DFT results

## V_O defect in amorphous Ga-Zn oxide, Ga/Zn = 1/5
HISS results
remark: a learned potential made the glass; not checked against measurements
standard deviation over samples of the transition level (+2/0, between each charge's most stable site): 0.24 eV